Relaxed structures from a DFT study of Ta on Si's site at the C core of the Lomer edge dislocation in SiC (F-43m)

They can include metastable forms and reference structures, such as a clean host or a free molecule. Learned potentials proposed many of the starting structures, and made any amorphous part.

The defect in the dipole's cell (C280Si279Ta, net moment 1 μB), relaxed in r2SCAN:
560
Lattice="15.3561 -15.482 -1.5404 15.3562 15.482 1.5401 0 0 12.3218" pbc="T T T"
Si 15.318 -13.821 0.001
C 13.919 -12.651 0.001
C 16.97 -12.725 0
Si 15.755 -9.396 0.001
Si 18.832 -9.444 0.001
Si 12.749 -9.315 0.004
Si 9.745 -9.177 0.034
C 20.433 -8.356 0
C 14.282 -8.262 0.001
C 17.317 -8.305 0.001
C 8.187 -8.195 0.002
C 11.284 -8.193 0.009
Si 6.647 -5.157 0
Si 9.728 -5.156 0
Si 12.741 -5.066 0.001
Si 15.736 -4.987 0.001
Si 18.823 -4.952 0.001
Si 21.966 -4.888 0.001
Si 25.119 -4.887 0
C 8.188 -4.177 0
C 5.177 -4.057 0
C 11.199 -4.058 0
C 14.169 -3.904 0
C 17.218 -3.861 0
C 20.34 -3.795 0.001
C 26.747 -3.793 0
C 23.543 -3.697 0
Si 7.039 -1.037 0
Si 9.339 -1.037 0
Si 4.178 -0.674 0
Si 12.201 -0.674 0
Si 1.126 -0.582 0
Si 15.252 -0.582 0
Si 18.353 -0.52 0
Si 28.734 -0.518 0
Si 21.544 -0.376 0.001
Si 25.54 -0.374 0
C 15.067 -14.905 1.541
Si 14.078 -11.564 1.542
Si 17.126 -11.632 1.541
C 18.76 -10.562 1.541
C 15.665 -10.489 1.541
C 12.678 -10.374 1.541
Si 8.187 -7.172 1.548
Si 11.283 -7.172 1.549
Si 14.293 -7.192 1.542
Si 17.329 -7.192 1.541
Si 20.436 -7.205 1.541
Si 23.543 -7.21 1.54
C 6.638 -6.173 1.541
C 9.736 -6.173 1.541
C 12.785 -6.111 1.543
C 15.791 -6.081 1.541
C 18.869 -6.078 1.541
C 21.989 -6.04 1.541
Si 8.189 -3.171 1.54
Si 5.25 -3.012 1.54
Si 11.128 -3.012 1.54
Si 14.045 -2.817 1.54
Si 17.098 -2.758 1.541
Si 20.253 -2.671 1.54
Si 26.832 -2.671 1.539
Si 23.54 -2.543 1.54
C 6.772 -2.047 1.54
C 9.605 -2.048 1.54
C 3.929 -1.756 1.54
C 12.449 -1.757 1.54
C 15.469 -1.669 1.54
C 18.563 -1.613 1.54
C 28.527 -1.611 1.54
C 21.773 -1.484 1.54
C 25.315 -1.482 1.54
Si 6.237 1.437 1.54
Si 10.142 1.436 1.54
Si 3.05 1.599 1.541
Si 13.327 1.598 1.54
Si 16.412 1.661 1.541
Si 19.425 1.753 1.543
Si 27.659 1.754 1.543
C 8.186 2.408 1.54
C 4.78 2.655 1.541
C 11.596 2.655 1.539
C 14.762 2.758 1.54
C 17.812 2.831 1.54
C 20.701 3.045 1.544
C 26.385 3.045 1.544
Si 6.623 5.942 1.541
Si 9.751 5.942 1.54
Si 12.899 6.038 1.54
Si 15.975 6.085 1.541
Si 18.981 6.166 1.545
C 8.187 7.108 1.54
C 11.297 7.127 1.54
C 14.414 7.178 1.54
C 17.448 7.221 1.541
C 20.445 7.289 1.55
Si 18.992 10.416 1.541
Si 12.908 10.53 1.54
Si 15.996 10.494 1.54
C 14.514 11.623 1.54
C 17.564 11.579 1.54
Si 22.231 2.042 1.572
Si 24.853 2.043 1.572
Si 21.983 6.305 1.575
C 23.542 3.258 1.694
Si 15.316 -13.82 3.081
C 13.916 -12.652 3.081
C 16.968 -12.725 3.081
Si 15.751 -9.396 3.081
Si 18.83 -9.444 3.081
Si 12.742 -9.316 3.083
Si 9.735 -9.194 3.091
C 20.432 -8.356 3.081
C 14.278 -8.264 3.081
C 17.315 -8.306 3.081
C 8.187 -8.191 3.083
C 11.275 -8.201 3.083
Si 6.648 -5.154 3.082
Si 9.728 -5.154 3.082
Si 12.741 -5.063 3.082
Si 15.737 -4.987 3.081
Si 18.823 -4.953 3.081
Si 21.965 -4.888 3.081
Si 25.119 -4.888 3.08
C 8.188 -4.175 3.081
C 5.176 -4.055 3.081
C 11.2 -4.056 3.08
C 14.169 -3.902 3.081
C 17.219 -3.86 3.081
C 20.34 -3.795 3.08
C 26.747 -3.794 3.08
C 23.543 -3.698 3.08
Si 7.039 -1.037 3.08
Si 9.339 -1.036 3.08
Si 4.178 -0.674 3.081
Si 12.201 -0.674 3.08
Si 1.126 -0.582 3.081
Si 15.252 -0.582 3.081
Si 18.353 -0.521 3.082
Si 28.735 -0.519 3.081
Si 21.542 -0.391 3.09
Si 25.542 -0.389 3.09
C 5.897 0.377 3.081
C 10.48 0.377 3.08
C 2.798 0.516 3.081
C 13.579 0.516 3.08
C 16.666 0.577 3.08
C 19.76 0.671 3.081
C 27.327 0.672 3.082
C 22.725 1.036 3.101
C 24.361 1.037 3.101
Si 8.188 3.577 3.08
Si 4.909 3.761 3.081
Si 11.467 3.761 3.08
Si 14.605 3.85 3.08
Si 17.651 3.917 3.082
Si 20.601 4.098 3.088
Si 26.483 4.1 3.088
C 6.596 4.781 3.081
C 9.778 4.781 3.08
C 12.97 4.921 3.08
C 16.065 4.994 3.08
C 19.051 5.108 3.081
C 22.008 5.275 3.092
C 25.077 5.275 3.092
Si 11.294 8.277 3.08
Si 14.402 8.289 3.08
Si 17.438 8.29 3.082
Si 20.448 8.309 3.089
C 9.742 9.443 3.08
C 12.862 9.406 3.08
C 15.94 9.402 3.081
C 18.946 9.372 3.083
Si 14.634 12.724 3.081
Si 17.689 12.664 3.081
C 16.265 13.814 3.08
Si 23.542 4.306 3.152
C 15.066 -14.904 4.621
Si 14.076 -11.564 4.621
Si 17.125 -11.631 4.621
C 18.76 -10.562 4.621
C 15.664 -10.49 4.621
C 12.677 -10.375 4.621
Si 8.187 -7.173 4.621
Si 11.279 -7.176 4.621
Si 14.291 -7.192 4.621
Si 17.328 -7.193 4.621
Si 20.436 -7.206 4.621
Si 23.543 -7.21 4.621
C 6.638 -6.172 4.621
C 9.736 -6.172 4.621
C 12.782 -6.113 4.621
C 15.79 -6.082 4.621
C 18.868 -6.078 4.621
C 21.988 -6.041 4.621
Si 8.189 -3.17 4.621
Si 5.25 -3.012 4.621
Si 11.128 -3.011 4.621
Si 14.045 -2.816 4.621
Si 17.098 -2.758 4.621
Si 20.252 -2.675 4.623
Si 26.834 -2.676 4.622
Si 23.54 -2.548 4.623
C 6.772 -2.047 4.621
C 9.605 -2.047 4.621
C 3.929 -1.756 4.621
C 12.449 -1.756 4.621
C 15.469 -1.668 4.621
C 18.563 -1.614 4.621
C 28.527 -1.612 4.621
C 21.77 -1.495 4.625
C 25.318 -1.494 4.625
Si 6.237 1.437 4.621
Si 10.143 1.436 4.62
Si 3.05 1.599 4.621
Si 13.328 1.598 4.62
Si 16.415 1.662 4.621
Si 19.432 1.755 4.622
Si 27.652 1.756 4.622
Si 22.25 2.073 4.631
Si 24.833 2.074 4.631
C 8.186 2.408 4.621
C 4.78 2.655 4.621
C 11.596 2.655 4.62
C 14.763 2.758 4.62
C 17.815 2.83 4.62
C 20.702 3.044 4.622
C 26.384 3.044 4.622
C 23.543 3.311 4.648
Si 6.623 5.942 4.621
Si 9.752 5.942 4.62
Si 12.9 6.037 4.62
Si 15.979 6.085 4.621
Si 18.987 6.165 4.623
Si 21.994 6.288 4.631
C 8.187 7.107 4.621
C 11.298 7.127 4.62
C 14.415 7.178 4.62
C 17.452 7.219 4.621
C 20.454 7.281 4.623
Si 18.991 10.418 4.622
Si 12.908 10.53 4.62
Si 15.996 10.495 4.621
C 14.514 11.623 4.621
C 17.563 11.581 4.621
Si 15.316 -13.82 6.161
C 13.916 -12.652 6.161
C 16.968 -12.725 6.161
Si 15.751 -9.396 6.161
Si 18.83 -9.444 6.161
Si 12.742 -9.316 6.159
Si 9.735 -9.194 6.152
C 20.432 -8.356 6.161
C 14.278 -8.264 6.161
C 17.315 -8.306 6.161
C 8.187 -8.191 6.159
C 11.275 -8.201 6.159
Si 6.648 -5.154 6.16
Si 9.728 -5.154 6.16
Si 12.741 -5.063 6.159
Si 15.736 -4.987 6.161
Si 18.822 -4.954 6.161
Si 21.965 -4.89 6.161
Si 25.119 -4.889 6.161
C 8.188 -4.175 6.161
C 5.176 -4.056 6.161
C 11.199 -4.056 6.161
C 14.169 -3.902 6.161
C 17.218 -3.861 6.161
C 20.338 -3.8 6.161
C 26.749 -3.798 6.161
C 23.543 -3.702 6.161
Si 7.039 -1.036 6.161
Si 9.339 -1.036 6.161
Si 4.178 -0.674 6.161
Si 12.201 -0.674 6.161
Si 1.125 -0.581 6.161
Si 15.253 -0.582 6.161
Si 18.354 -0.52 6.161
Si 28.734 -0.518 6.161
Si 21.546 -0.382 6.162
Si 25.539 -0.38 6.161
C 5.897 0.377 6.161
C 10.48 0.377 6.161
C 2.798 0.516 6.162
C 13.579 0.516 6.16
C 16.667 0.577 6.161
C 19.761 0.671 6.161
C 27.327 0.672 6.161
C 22.724 1.053 6.162
C 24.362 1.054 6.161
Si 8.188 3.578 6.161
Si 4.909 3.761 6.161
Si 11.467 3.762 6.16
Si 14.606 3.85 6.16
Si 17.653 3.917 6.161
Si 20.605 4.098 6.161
Si 26.479 4.1 6.161
Si 23.542 4.292 6.161
C 6.596 4.781 6.161
C 9.778 4.781 6.16
C 12.97 4.921 6.16
C 16.066 4.994 6.16
C 19.053 5.108 6.161
C 22.011 5.272 6.161
C 25.074 5.272 6.161
Si 11.294 8.276 6.16
Si 14.403 8.289 6.16
Si 17.439 8.289 6.161
Si 20.452 8.305 6.161
C 9.742 9.442 6.16
C 12.863 9.405 6.16
C 15.941 9.401 6.161
C 18.949 9.37 6.161
Si 14.635 12.724 6.161
Si 17.688 12.665 6.161
C 16.265 13.815 6.161
C 15.067 -14.905 7.701
Si 14.078 -11.564 7.7
Si 17.126 -11.631 7.701
C 18.76 -10.562 7.702
C 15.665 -10.489 7.702
C 12.678 -10.374 7.701
Si 8.187 -7.172 7.694
Si 11.282 -7.172 7.693
Si 14.293 -7.192 7.7
Si 17.329 -7.192 7.702
Si 20.436 -7.205 7.702
Si 23.543 -7.21 7.701
C 6.638 -6.173 7.701
C 9.736 -6.173 7.701
C 12.785 -6.111 7.699
C 15.791 -6.082 7.701
C 18.868 -6.078 7.702
C 21.988 -6.041 7.702
Si 8.189 -3.171 7.702
Si 5.25 -3.013 7.702
Si 11.128 -3.012 7.701
Si 14.045 -2.818 7.701
Si 17.097 -2.758 7.701
Si 20.252 -2.675 7.7
Si 26.834 -2.676 7.699
Si 23.54 -2.548 7.7
C 6.772 -2.047 7.702
C 9.605 -2.048 7.702
C 3.929 -1.756 7.702
C 12.448 -1.757 7.701
C 15.469 -1.669 7.701
C 18.563 -1.615 7.701
C 28.527 -1.613 7.701
C 21.77 -1.495 7.698
C 25.318 -1.494 7.697
Si 6.237 1.437 7.701
Si 10.143 1.436 7.701
Si 3.05 1.599 7.702
Si 13.328 1.599 7.701
Si 16.414 1.662 7.701
Si 19.432 1.755 7.7
Si 27.652 1.756 7.7
Si 22.25 2.073 7.692
Si 24.833 2.074 7.692
C 8.186 2.408 7.701
C 4.78 2.655 7.702
C 11.596 2.655 7.7
C 14.763 2.758 7.7
C 17.815 2.83 7.701
C 20.702 3.044 7.701
C 26.384 3.044 7.7
C 23.542 3.311 7.675
Si 6.623 5.943 7.701
Si 9.752 5.942 7.701
Si 12.9 6.038 7.7
Si 15.978 6.085 7.7
Si 18.987 6.165 7.699
Si 21.994 6.288 7.692
C 8.187 7.108 7.701
C 11.298 7.127 7.701
C 14.415 7.178 7.7
C 17.452 7.219 7.701
C 20.454 7.281 7.699
Si 18.991 10.418 7.7
Si 12.909 10.528 7.701
Si 15.996 10.495 7.701
C 14.514 11.623 7.701
C 17.563 11.581 7.701
Si 15.318 -13.821 9.241
C 13.919 -12.651 9.241
C 16.97 -12.725 9.242
Si 15.754 -9.396 9.241
Si 18.832 -9.444 9.242
Si 12.749 -9.315 9.237
Si 9.745 -9.177 9.208
C 20.433 -8.356 9.242
C 14.282 -8.262 9.241
C 17.316 -8.305 9.242
C 8.187 -8.195 9.24
C 11.284 -8.193 9.233
Si 6.647 -5.157 9.242
Si 9.728 -5.156 9.241
Si 12.74 -5.066 9.241
Si 15.736 -4.987 9.242
Si 18.823 -4.953 9.242
Si 21.965 -4.888 9.242
Si 25.119 -4.888 9.242
C 8.188 -4.177 9.242
C 5.177 -4.057 9.242
C 11.199 -4.058 9.242
C 14.168 -3.904 9.242
C 17.218 -3.861 9.242
C 20.34 -3.795 9.243
C 26.747 -3.794 9.242
C 23.543 -3.698 9.242
Si 7.039 -1.037 9.242
Si 9.339 -1.036 9.242
Si 4.178 -0.674 9.242
Si 12.201 -0.674 9.241
Si 1.126 -0.582 9.241
Si 15.252 -0.582 9.241
Si 18.353 -0.521 9.241
Si 28.735 -0.519 9.241
Si 21.542 -0.391 9.233
Si 25.542 -0.389 9.233
C 5.897 0.377 9.242
C 10.48 0.377 9.241
C 2.798 0.516 9.242
C 13.579 0.516 9.241
C 16.666 0.577 9.241
C 19.76 0.671 9.24
C 27.327 0.672 9.241
C 22.724 1.036 9.222
C 24.361 1.037 9.222
Si 8.188 3.578 9.241
Si 4.909 3.761 9.242
Si 11.467 3.762 9.241
Si 14.605 3.85 9.24
Si 17.651 3.917 9.239
Si 20.601 4.098 9.235
Si 26.483 4.1 9.234
Si 23.542 4.306 9.171
C 6.596 4.781 9.242
C 9.778 4.781 9.241
C 12.97 4.921 9.241
C 16.065 4.994 9.241
C 19.051 5.108 9.241
C 22.008 5.275 9.231
C 25.077 5.275 9.23
Si 11.294 8.276 9.241
Si 14.402 8.289 9.241
Si 17.438 8.289 9.24
Si 20.448 8.309 9.233
C 9.742 9.442 9.242
C 12.862 9.406 9.242
C 15.94 9.402 9.241
C 18.946 9.372 9.239
Si 14.635 12.723 9.241
Si 17.689 12.664 9.241
C 16.265 13.814 9.242
C 23.543 3.258 10.629
Si 21.983 6.305 10.748
C 15.067 -14.904 10.782
Si 14.094 -11.566 10.782
Si 17.131 -11.632 10.782
C 18.763 -10.562 10.782
C 15.673 -10.488 10.782
C 12.7 -10.372 10.782
Si 8.187 -7.176 10.782
Si 11.28 -7.178 10.782
Si 14.293 -7.192 10.782
Si 17.329 -7.192 10.782
Si 20.436 -7.205 10.782
Si 23.543 -7.21 10.782
C 6.639 -6.177 10.782
C 9.735 -6.177 10.782
C 12.782 -6.115 10.782
C 15.791 -6.082 10.782
C 18.869 -6.078 10.782
C 21.989 -6.04 10.782
Si 8.189 -3.171 10.782
Si 5.25 -3.013 10.782
Si 11.128 -3.013 10.782
Si 14.045 -2.818 10.782
Si 17.098 -2.758 10.782
Si 20.253 -2.671 10.783
Si 26.832 -2.671 10.782
Si 23.54 -2.543 10.782
C 6.772 -2.048 10.782
C 9.605 -2.048 10.782
C 3.929 -1.757 10.782
C 12.448 -1.757 10.781
C 15.469 -1.669 10.782
C 18.563 -1.613 10.782
C 28.527 -1.611 10.782
C 21.773 -1.484 10.783
C 25.315 -1.482 10.783
Si 6.237 1.437 10.782
Si 10.143 1.436 10.781
Si 3.05 1.599 10.782
Si 13.327 1.598 10.781
Si 16.412 1.661 10.781
Si 19.425 1.753 10.779
Si 27.659 1.754 10.779
Si 22.231 2.042 10.751
Si 24.853 2.043 10.75
C 8.186 2.408 10.781
C 4.78 2.655 10.782
C 11.596 2.655 10.781
C 14.762 2.758 10.781
C 17.812 2.831 10.781
C 20.7 3.045 10.779
C 26.385 3.045 10.778
Si 6.623 5.942 10.782
Si 9.751 5.942 10.781
Si 12.899 6.038 10.781
Si 15.975 6.085 10.78
Si 18.98 6.166 10.777
C 8.187 7.108 10.782
C 11.297 7.127 10.781
C 14.414 7.178 10.781
C 17.448 7.221 10.781
C 20.445 7.289 10.773
Si 18.992 10.416 10.781
Si 12.908 10.53 10.782
Si 15.996 10.494 10.782
C 14.514 11.623 10.782
C 17.564 11.579 10.782
C 5.897 0.377 12.322
C 10.48 0.377 12.321
C 2.798 0.516 12.322
C 13.579 0.516 12.321
C 16.666 0.577 12.321
C 19.76 0.675 12.322
C 27.327 0.676 12.322
C 22.723 1.079 12.322
C 24.363 1.08 12.322
Si 8.188 3.577 12.322
Si 4.911 3.761 12.322
Si 11.465 3.762 12.321
Si 14.6 3.85 12.321
Si 17.635 3.915 12.321
Si 20.557 4.082 12.322
Si 26.527 4.084 12.322
Ta 23.541 4.245 12.323
C 6.597 4.781 12.322
C 9.777 4.781 12.321
C 12.967 4.921 12.321
C 16.057 4.995 12.321
C 19.029 5.11 12.322
C 21.904 5.339 12.322
C 25.18 5.338 12.322
Si 11.294 8.277 12.322
Si 14.402 8.289 12.322
Si 17.438 8.289 12.322
Si 20.451 8.303 12.322
C 9.742 9.443 12.322
C 12.862 9.406 12.322
C 15.94 9.402 12.322
C 18.948 9.368 12.322
Si 14.634 12.724 12.322
Si 17.689 12.664 12.322
C 16.265 13.814 12.322
